Calculated properties

According to rev-vdW-DF2 with HSE06 band edges, a phosphorus atom occupying an arsenic lattice site in indium arsenide (with the pure elements as reservoirs) (remark: not checked against measurements) has a formation energy with the Fermi level at midgap of -0.01 eV and a ground-state defect charge for E_F − E_V = E_g/2 of 0.00 e.
According to r2SCAN+rVV10 with HSE06 band edges, a rhodium atom occupying a tungsten lattice site in 2H-tungsten disulfide (with the pure elements as reservoirs) (remark: not checked against measurements) has a formation energy with the Fermi level at midgap of 3.80 eV and a ground-state defect charge for E_F − E_V = E_g/2 of 0.00 e.
According to r2SCAN+rVV10 with HSE06 band edges, a tantalum atom occupying a germanium lattice site in cristobalite-like germanium diselenide (I-42d) (with the pure elements as reservoirs) (remark: not checked against measurements) has a formation energy with the Fermi level at midgap of -0.36 eV and a ground-state defect charge for E_F − E_V = E_g/2 of 0.00 e.
According to HSE06, interstitial Fe in InAl7N8 (Cm) (an ordered alloy, with the pure elements as reservoirs) (remark: a lower state may be missing; a hybrid suits this metal reservoir poorly; not checked against measurements) has a formation energy with the Fermi level at midgap of 4.37 eV, a ground-state defect charge for E_F − E_V = E_g/2 of 1 e, a formation energy in the +3 charge state with the Fermi level at the valence band maximum of -0.50 eV, a formation energy in the +2 charge state with the Fermi level at the valence band maximum of -0.01 eV, a formation energy in the +1 charge state with the Fermi level at the valence band maximum of 2.09 eV and a formation energy in the 0 charge state with the Fermi level at the valence band maximum of 5.82 eV.
According to r2SCAN with HSE06 band edges, an arsenic atom occupying an oxygen lattice site in hafnium oxide (Pca21) (on the 4a site with 3 Hf + 1 O neighbours at a mean 2.21 Å, with the pure elements as reservoirs) (remark: not checked against measurements) has a formation energy with the Fermi level at midgap of 9.46 eV and a ground-state defect charge for E_F − E_V = E_g/2 of 1 e.
At the HSE06 level, interstitial K in zinc-blende GeSi (F-43m) (with the pure elements as reservoirs) (remark: a lower state may be missing; not checked against measurements) shows a formation energy with the Fermi level at midgap of 3.97 eV, a ground-state defect charge for E_F − E_V = E_g/2 of 1 e and a formation energy in the +1 charge state with the Fermi level at the valence band maximum of 3.43 eV.
At the rev-vdW-DF2 with HSE06 band edges level, zinc at an interstitial site in alpha-arsenic telluride (C2/m) (with the pure elements as reservoirs) (remark: a lower state may be missing; not checked against measurements) shows a formation energy with the Fermi level at midgap of 0.12 eV and a ground-state defect charge for E_F − E_V = E_g/2 of 0.00 e.
At the HSE06 level, interstitial W in YAG (Y3Al5O12) (Ia-3d) (with the pure elements as reservoirs) (remark: a lower state may be missing; a hybrid suits this metal reservoir poorly; not checked against measurements) shows a formation energy with the Fermi level at midgap of 6.46 eV, a ground-state defect charge for E_F − E_V = E_g/2 of 4 e, a formation energy in the +5 charge state with the Fermi level at the valence band maximum of -8.13 eV, a formation energy in the +4 charge state with the Fermi level at the valence band maximum of -6.13 eV, a formation energy in the +3 charge state with the Fermi level at the valence band maximum of -2.84 eV and a formation energy in the +2 charge state with the Fermi level at the valence band maximum of 1.51 eV.
According to r2SCAN with HSE06 band edges, titanium at an interstitial site in c-indium oxide (with the pure elements as reservoirs) (remark: a lower state may be missing; an unsure finite-size correction; not checked against measurements) has a formation energy with the Fermi level at midgap of -5.08 eV and a ground-state defect charge for E_F − E_V = E_g/2 of 4 e.
At the r2SCAN with HSE06 band edges level, a boron atom occupying a gallium lattice site in gallium phosphide (with the pure elements as reservoirs) (remark: not checked against measurements) shows a formation energy with the Fermi level at midgap of 1.35 eV and a ground-state defect charge for E_F − E_V = E_g/2 of 0.00 e.
At the r2SCAN with HSE06 band edges level, a strontium atom occupying a zinc lattice site in zinc oxide (with the pure elements as reservoirs) (remark: not converged with the cell's size; not checked against measurements) shows a formation energy with the Fermi level at midgap of -1.74 eV and a ground-state defect charge for E_F − E_V = E_g/2 of 0.00 e.
At the rev-vdW-DF2 with HSE06 band edges level, a carbon atom occupying a tantalum lattice site in tantalum(V) nitride (Cmcm) (on the 8f site with 6 N neighbours at a mean 2.09 Å, with the pure elements as reservoirs) (remark: not checked against measurements) shows a formation energy with the Fermi level at midgap of 5.96 eV and a ground-state defect charge for E_F − E_V = E_g/2 of -1 e.
At the HSE06 level, an aluminum atom occupying a zinc lattice site in indium gallium zinc oxide (R3m) (with the pure elements as reservoirs) (remark: not checked against measurements) shows a formation energy with the Fermi level at midgap of -4.83 eV, a ground-state defect charge for E_F − E_V = E_g/2 of 1 e and a formation energy in the +1 charge state with the Fermi level at the valence band maximum of -6.35 eV.
According to rev-vdW-DF2 with HSE06 band edges, Al on Y's site in cubic Y2O3 (Ia-3) (on the 8a site with 6 O neighbours at a mean 2.28 Å, with the pure elements as reservoirs) (remark: not checked against measurements) has a formation energy with the Fermi level at midgap of 2.97 eV and a ground-state defect charge for E_F − E_V = E_g/2 of 0.00 e.
At the HSE06 level, fluorine at an interstitial site in wurtzite cadmium sulfide (P63mc) (with the pure elements as reservoirs) (remark: a lower state may be missing; not checked against measurements) shows a formation energy with the Fermi level at midgap of -1.57 eV, a ground-state defect charge for E_F − E_V = E_g/2 of -1 e, a formation energy in the +1 charge state with the Fermi level at the valence band maximum of -1.52 eV and a formation energy in the -1 charge state with the Fermi level at the valence band maximum of -0.46 eV.
At the HSE06 level, a ruthenium atom occupying a niobium lattice site in zeta-niobium pentoxide (with the pure elements as reservoirs) (remark: a hybrid suits this metal reservoir poorly; not checked against measurements) shows a formation energy with the Fermi level at midgap of 7.10 eV, a ground-state defect charge for E_F − E_V = E_g/2 of 0.00 e, a formation energy in the +3 charge state with the Fermi level at the valence band maximum of 4.32 eV, a formation energy in the +2 charge state with the Fermi level at the valence band maximum of 4.97 eV, a formation energy in the +1 charge state with the Fermi level at the valence band maximum of 5.82 eV and a formation energy in the 0 charge state with the Fermi level at the valence band maximum of 7.10 eV.
At the r2SCAN+rVV10 with HSE06 band edges level, a magnesium atom occupying a molybdenum lattice site in 3R-molybdenum disulfide (with the pure elements as reservoirs) (remark: a lower state may be missing; not checked against measurements) shows a formation energy with the Fermi level at midgap of 3.11 eV and a ground-state defect charge for E_F − E_V = E_g/2 of -1 e.
According to HSE06, C on O's site in β-Ga2O3 (C2/m) (on the 4i site with 3 Ga neighbours at a mean 1.87 Å, with the pure elements as reservoirs) (remark: not checked against measurements) has a formation energy with the Fermi level at midgap of 6.70 eV, a ground-state defect charge for E_F − E_V = E_g/2 of 0.00 e, a formation energy in the +4 charge state with the Fermi level at the valence band maximum of -1.24 eV, a formation energy in the +2 charge state with the Fermi level at the valence band maximum of 2.65 eV, a formation energy in the 0 charge state with the Fermi level at the valence band maximum of 6.70 eV and a formation energy in the -1 charge state with the Fermi level at the valence band maximum of 10.42 eV.
At the rev-vdW-DF2 with HSE06 band edges level, Sr on Ge's site in GeSi3 (P-4m2) (an ordered alloy, with the pure elements as reservoirs) (remark: not converged with the cell's size; not checked against measurements) shows a formation energy with the Fermi level at midgap of 2.75 eV and a ground-state defect charge for E_F − E_V = E_g/2 of 0.00 e.
At the HSE06 level, an yttrium atom occupying a tantalum lattice site in LiNbO3-type lithium tantalate (with the pure elements as reservoirs) (remark: a hybrid suits this metal reservoir poorly; not checked against measurements) shows a formation energy with the Fermi level at midgap of 1.54 eV, a ground-state defect charge for E_F − E_V = E_g/2 of -2 e, a formation energy in the +4 charge state with the Fermi level at the valence band maximum of 0.36 eV, a formation energy in the +3 charge state with the Fermi level at the valence band maximum of 0.82 eV, a formation energy in the +2 charge state with the Fermi level at the valence band maximum of 1.71 eV and a formation energy in the -2 charge state with the Fermi level at the valence band maximum of 7.02 eV.
According to r2SCAN with HSE06 band edges, interstitial C in FeSi-type RuSi (P213) (with the pure elements as reservoirs) (remark: an unsure finite-size correction; a lower state may be missing; not checked against measurements) has a formation energy with the Fermi level at midgap of 4.20 eV and a ground-state defect charge for E_F − E_V = E_g/2 of 0.00 e.
At the rev-vdW-DF2 with HSE06 band edges level, boron at an interstitial site in tetragonal germanium dioxide (with the pure elements as reservoirs) (remark: a lower state may be missing; an unsure finite-size correction; not checked against measurements) shows a formation energy with the Fermi level at midgap of -1.57 eV and a ground-state defect charge for E_F − E_V = E_g/2 of 3 e.
According to r2SCAN with HSE06 band edges, Cr on C's site in 3C-SiC (F-43m) (with the pure elements as reservoirs) (remark: not checked against measurements) has a formation energy with the Fermi level at midgap of 5.73 eV and a ground-state defect charge for E_F − E_V = E_g/2 of 1 e.
At the rev-vdW-DF2 with HSE06 band edges level, a boron atom occupying a zinc lattice site in inverse spinel zinc orthostannate (P4122) (on the 4a site with 6 O neighbours at a mean 2.13 Å, with the pure elements as reservoirs) (remark: not checked against measurements) shows a formation energy with the Fermi level at midgap of -1.73 eV and a ground-state defect charge for E_F − E_V = E_g/2 of 1 e.
At the r2SCAN with HSE06 band edges level, an iron atom occupying a silicon lattice site in quartz (silica) (P3221) (with the pure elements as reservoirs) (remark: not checked against measurements) shows a formation energy with the Fermi level at midgap of 5.44 eV and a ground-state defect charge for E_F − E_V = E_g/2 of -1 e.
At the r2SCAN with HSE06 band edges level, substitutional barium in germanium (with the pure elements as reservoirs) (remark: an unsure finite-size correction; not converged with the cell's size; not checked against measurements) shows a formation energy with the Fermi level at midgap of 2.27 eV and a ground-state defect charge for E_F − E_V = E_g/2 of -1 e.
At the HSE06 level, a tungsten atom occupying a titanium lattice site in tetragonal lead titanate (P4mm) (with the pure elements as reservoirs) (remark: a hybrid suits this metal reservoir poorly; not checked against measurements) shows a formation energy with the Fermi level at midgap of 2.96 eV, a ground-state defect charge for E_F − E_V = E_g/2 of 2 e, a formation energy in the +2 charge state with the Fermi level at the valence band maximum of -0.18 eV, a formation energy in the +1 charge state with the Fermi level at the valence band maximum of 2.15 eV and a formation energy in the 0 charge state with the Fermi level at the valence band maximum of 5.13 eV.
At the rev-vdW-DF2 with HSE06 band edges level, F on Se's site in alpha-GeSe (Pnma) (with the pure elements as reservoirs) (remark: not checked against measurements) shows a formation energy with the Fermi level at midgap of -1.64 eV and a ground-state defect charge for E_F − E_V = E_g/2 of 1 e.
According to HSE06, nitrogen at an interstitial site in ordered Hf0.5Zr0.5O2 (P-1) (an ordered alloy, with the pure elements as reservoirs) (remark: a lower state may be missing; not checked against measurements) has a formation energy with the Fermi level at midgap of 4.54 eV, a ground-state defect charge for E_F − E_V = E_g/2 of -1 e, a formation energy in the +3 charge state with the Fermi level at the valence band maximum of -0.98 eV, a formation energy in the +2 charge state with the Fermi level at the valence band maximum of 0.10 eV, a formation energy in the +1 charge state with the Fermi level at the valence band maximum of 2.13 eV and a formation energy in the -1 charge state with the Fermi level at the valence band maximum of 7.26 eV.
At the rev-vdW-DF2 with HSE06 band edges level, a germanium atom occupying a zinc lattice site in zinc selenide (with the pure elements as reservoirs) (remark: not checked against measurements) shows a formation energy with the Fermi level at midgap of 1.95 eV and a ground-state defect charge for E_F − E_V = E_g/2 of 0.00 e.
According to r2SCAN with HSE06 band edges, an aluminum atom occupying a lead lattice site in ordered PbZr0.5Ti0.5O3 (R3m) (on the 3a site with 9 O neighbours at a mean 2.77 Å, with the pure elements as reservoirs) (remark: not checked against measurements) has a formation energy with the Fermi level at midgap of -2.28 eV and a ground-state defect charge for E_F − E_V = E_g/2 of 1 e.
According to HSE06, interstitial Pd in rutile SnO2 (P42/mnm) (with the pure elements as reservoirs) (remark: a lower state may be missing; a hybrid suits this metal reservoir poorly; not checked against measurements) has a formation energy with the Fermi level at midgap of 2.28 eV, a ground-state defect charge for E_F − E_V = E_g/2 of 2 e, a formation energy in the +4 charge state with the Fermi level at the valence band maximum of -2.37 eV, a formation energy in the +3 charge state with the Fermi level at the valence band maximum of -1.77 eV, a formation energy in the +2 charge state with the Fermi level at the valence band maximum of -0.58 eV and a formation energy in the +1 charge state with the Fermi level at the valence band maximum of 1.75 eV.